Computed values

1. reaction 5 MoH2Cp2(g) + 6 SiH2I2(g) → Mo5Si3(s) + 10 CpH(g) + 3 SiI4(g) + 6 H2(g): ωB97M(2) with measured sublimation enthalpies and rev-vdW-DF2's formation energy of the solid (remark: the same calculation in ωB97M-V missed its lab check) reaction enthalpy at 298 K -2.17 eV
2. fluorinated α-Al2O3(0001) with 15.3 F/nm², ligand transfer F* + SiCl(CH3)3 → Cl* + SiF(CH3)3, which hands Cl to a top Al atom (originally bonded to 3 O and 3 F), simulation cell with a 1.37 nm² cross-section parallel to the surface: RPBE//r²SCAN+rVV10 (remark: not checked against measurements; a surface atom is also pulled from its site) reaction energy (from the separated reactants to the adsorbed products, before desorption) 1.45 eV
3. uncovered, distorted (100) face of TaN in its cubic phase, surface Ta atom (bonded to 5 N, and to Cl of the adsorbate; 0.6 Å below the adsorbate-free surface's top heavy atom) beside the adsorbed product of the step MoO2Cl2 → MoO2Cl* + Cl*, surface coverage 0.65 nm⁻²: r²SCAN ΔSCF on r²SCAN+rVV10 geometries (remark: its lab check passed, but had no case like this; the thin slab distorts; the surface is metastable, as it has a lower form; the program warned about the relaxation's electronic state; the slab is probably too thin, so it may be 0.4 eV off; the product may have lower forms) core-level Ta 4f7/2 binding-energy shift (relative to the substrate's own line) 0.16 eV, initial-state part of the Ta 4f7/2 shift (relative to the substrate's own line) 0.15 eV, final-state (screening) part of the Ta 4f7/2 shift (relative to the substrate's own line) 0.01 eV
4. Si (Fd-3m) with N on 0.463% of the Si sites (2.3×10²⁰ cm⁻³), periodic array of neutral dopants, at the undoped r2SCAN lattice, site symmetry 3m: r²SCAN (remark: another form is close in energy, and other methods may prefer it) mean linear lattice strain if the cell were freed -0.141 %, linear lattice strain per dopant density -6.13 Å³
5. TeO2 glass, reaction Te-O + NH3 → Te-NH2 + H-O of one molecule with one Te-O bond, scission of a representative 2.03 Å bond, with 4 O around the attacked tellurium and 2 Te subtending 123° at the leaving oxygen: r²SCAN on r²SCAN+rVV10 geometries (remark: not checked against measurements; a learned potential made the glass; other bonds change too) energy of the molecule beside the bond before it reacts (relative to the free gas and the empty glass) 0.09 eV
6. reaction Ir(EtCp)(chd)* → Ir(chd)* + (EtCp)* on Ir(211) precovered with 7.7 O per nm², 1.82 nm² cell, chd: 1,3-cyclohexadiene: r²SCAN+rVV10//rev-vdW-DF2 (remark: the same calculation in rev-vdW-DF2 missed its lab check on clean surfaces' barriers; the barrier may be too high, as the path starts above the reactants' lowest state) energy of the transition state relative to the gas-phase reactant -2.53 eV, energy of the transition state less that on the clean surface, both relative to the gas 3.05 eV
7. V_N + F near the Si3N4/Si(001) interface, at a depth of 3.7 Å in amorphous Si3N4 from interface 1: HISS (remark: one site in one model; a metastable level in HSE06; the same calculation in HSE06 missed its lab check) transition level above valence band of Si (+2/+1) 1.29 eV
8. rutile TiO2 with 1 In for Ti and 1 F for O in 16 formula units, lowest arrangement found, stress-free, space group Cm, the ideal rutile cell's axes a ≤ b, single domain at 0 K and fixed strain: LDA (remark: the same calculation in r2SCAN+rVV10 missed its lab check; functionals disagree on how polar it is; the cell is polar, so this may be a frozen ferroelectric's response; undoped rutile TiO2 comes out much too soft) permittivity between fields of ±1 MV/cm (along c) 260, polarization induced by 1 MV/cm (along c, in the stiffer sense) 21.17 μC/cm², energy density stored at 1 MV/cm (along c, in the stiffer sense) 8.62 J/cm³, polarization induced by 1 MV/cm (along c, in the softer sense) 24.67 μC/cm², energy density stored at 1 MV/cm (along c, in the softer sense) 9.48 J/cm³
9. 4H-CSi (P6_3mc), Be_Si-B_Si pair, 4H structure, charge state -1, at the silicon site coordinated by 4 carbon atoms at 1.89 to 1.90 Å: r²SCAN (remark: such values missed their lab check) initial-state C 1s binding-energy shift from the perfect crystal (one atom 3.2 Å from the defect's centre) -1.02 eV, initial-state Si 2p binding-energy shift from the perfect crystal (one atom 3.2 Å from the defect's centre) -0.53 eV, initial-state Si 2p binding-energy shift from the perfect crystal (one atom 3.3 Å from the defect's centre) -0.52 eV, initial-state Si 2p binding-energy shift from the perfect crystal (one atom 3.4 Å from the defect's centre) -0.45 eV, initial-state C 1s binding-energy shift from the perfect crystal (one atom 3.4 Å from the defect's centre) 0.39 eV, initial-state Si 2p binding-energy shift from the perfect crystal (one atom 3.8 Å from the defect's centre) -0.41 eV
10. gas-phase formation of TiH3Br and BH2Br from TiH2Br2 and BH3 via ligand exchange: ωB97X-D3(BJ) reaction entropy at 298 K and 1 bar 10.5 J/(mol K), zero-point contribution to the reaction enthalpy -3.0 kJ/mol
11. HOAc on an otherwise adsorbate-free Au(111) facet, molecular adsorption, coverage 0.86 nm⁻²: rev-vdW-DF2 (remark: the same calculation in r2SCAN+rVV10 missed its lab check; the real surface's reconstruction is left out) adsorption energy (negative if bound) -0.38 eV
12. monoclinic O2Zr (P2_1/c), Hf_Zr-Al_Zr pair, charge 0, spin 1/2, about C1 symmetry, nucleus: Zr with 7 O at 2.05 to 2.32 Å, 2.32 Å from the atom with the most spin: PBEsol on HSE06 geometries (remark: a lower, rearranged state exists) quadrupole coupling eQVzz/h of ⁹¹Zr -34.5 MHz, net spin on the atom (in its Voronoi cell) -0.011 electrons
13. gaseous Si(CF3), name: (trifluoromethyl)silicon: binary-encounter-Bethe (BEB) theory on G0W0 levels//ωB97X-D3(BJ) (remark: not checked against measurements) total electron-impact ionization cross section at 70 eV 8.18 Å², total electron-impact ionization cross section at 100 eV 8.34 Å², total electron-impact ionization cross section at 200 eV 7.16 Å², total electron-impact ionization cross section at 500 eV 4.53 Å², total electron-impact ionization cross section at 1000 eV 2.84 Å²
14. VN(001)/w-Al0.67Sc0.33N(0001)/VN(001) heterostructure under short-circuit boundary conditions, 8-cation-layer film, minority cations ordered in zigzag chains, NaCl-type VN electrodes strained to the film's lattice, monodomain, sharp interfaces: spin-polarized r²SCAN+rVV10 on geometries relaxed without spin (remark: the same calculation in r2SCAN+rVV10 missed its lab check; sensitive to spin; includes any change in the interface's bonding) change in the electron barrier on polarization switching (pointing away from the electrode minus toward it) 0.97 eV
15. amorphous 5:1:6 indium-gallium-zinc oxide, Zn atom (bonded to 5 O; 3.65 Å from the defect) at interstitial H (charge -1; as a hydroxyl; nearest metals Zn at 2.2 Å, Zn at 2.4 Å, In at 2.5 Å, Zn at 2.7 Å and In at 2.7 Å): LAK on r²SCAN geometries (remark: such values missed their lab check; a learned potential made the glass; it may ionize in a larger cell; metals trap two of the electrons, and in HSE06 such forms are almost never as stable as charge +1) quadrupole coupling C_Q of ⁶⁷Zn 25.9 MHz
16. a-HfO2 (6.7 OH/nm²), surface Hf atom (bonded to 6 O; 1.7 Å below the adsorbate-free surface's top heavy atom; one of 3 alike) beside reacted SiH2 (turned into H3OSi (with OH from the slab, on O)), surface coverage 0.84 nm⁻²: r²SCAN on r²SCAN+rVV10 geometries (remark: one small patch, and a learned potential made the glass; other products may be lower; less sure, as electrons probably drifted into a level that the hole pulls down) Bader charge of Hf (with the core hole, counting its charge) 2.05 e
17. polar orthorhombic (Pca21) Hf0.5Zr0.5O2, (011) film at -3% biaxial strain, one quasi-random Hf16Zr16O64 cell, uniform polarization reversal with oxygen crossing the cation planes, through Pbcm: LDA (remark: not checked against measurements) switching barrier 125.7 meV per formula unit, spontaneous polarization (half the charge switched along c) 65.6 μC/cm²
18. diamond cubic Si (Fd-3m), Li_i-Au_Si pair, most stable geometry for each charge state: HSE06 (remark: the spin is unsure) lowest principal value of the elastic dipole (positive if it expands the crystal) (charge +1, Fermi level at the valence band top) 5.8 eV, middle principal value of the elastic dipole (positive if it expands the crystal) (charge +1, Fermi level at the valence band top) 5.8 eV, highest principal value of the elastic dipole (positive if it expands the crystal) (charge +1, Fermi level at the valence band top) 6.4 eV
19. diffusion of B toward the bulk at the Ni/Si-terminated NiSi(010) surface, b < a < c, B coverage 1.7 nm⁻², from the lowest-energy adsorption site to the lowest-energy site at depth ≤ 2.15 Å: r²SCAN+rVV10 on rescaled rev-vdW-DF2 geometries (remark: not checked against measurements) overall barrier (without zero-point energy) 1.35 eV
20. HfO4Si (I4_1/amd), Si_Hf-F_O pair, q = +1: r²SCAN (remark: such values missed their lab check; the frozen core may make Si's shifts 10 to 20% too large) initial-state Si 2p binding-energy shift from the perfect crystal (one atom 1.4 Å from the defect's centre) 2.91 eV, initial-state Si 2p binding-energy shift from the perfect crystal (one atom 3.0 Å from the defect's centre) 0.91 eV, initial-state Si 2p binding-energy shift from the perfect crystal (one atom 3.2 Å from the defect's centre) 0.78 eV, initial-state Si 2p binding-energy shift from the perfect crystal (one atom 4.2 Å from the defect's centre) 0.82 eV
21. an extra Ag atom in amorphous ZrSiO4, Fermi level at mid-gap: r²SCAN+rVV10 on r²SCAN geometries (remark: not checked against measurements; a learned potential made the glass) most stable charge state 1 e
22. gaseous Nb(OEt), name: ethoxoniobium: G0W0@ωB97X-D3(BJ)//ωB97X-D3(BJ) (remark: not checked against measurements) binding energy of occupied level 7 (counted from the highest, with levels of like energy grouped) 14.1 eV, binding energy of occupied level 8 (counted from the highest, with levels of like energy grouped) 15.6 eV, binding energy of occupied level 9 (counted from the highest, with levels of like energy grouped) 16.1 eV, binding energy of occupied level 10 (counted from the highest, with levels of like energy grouped) 20.1 eV, binding energy of occupied level 11 (counted from the highest, with levels of like energy grouped) 23.8 eV, binding energy of occupied level 12 (counted from the highest, with levels of like energy grouped) 29.7 eV
23. regular Hf-O bond near the interface of HfO2/nitrided SiO2 on Si(001), 1.1 Å into the amorphous SiO2 from interface 2, the first interface of SiO2 with HfO2, total charge 0, reaction: Hf-O + HF → Hf-F + H-O: RPBE (remark: one path at one site in one model; may include a change elsewhere in the stack; the end is hardly a minimum; not checked against measurements) reaction energy (final less initial state) 1.99 eV
24. short-circuited Al(111)/wurtzite Al0.86B0.14N(0001)/Al(111) capacitor, 8 cation layers thick, ordered alloy with minority cations in zigzag chains, fcc Al strained to match the film, abrupt interfaces, single domain: LDA on r²SCAN+rVV10 geometries (remark: the same calculation in r2SCAN+rVV10 missed its lab check; the electrode is strained by up to 5.2%; an electrode reconstructed; includes any change in the interface's bonding) change in the electron barrier on polarization switching (pointing away from the electrode minus toward it) -0.02 eV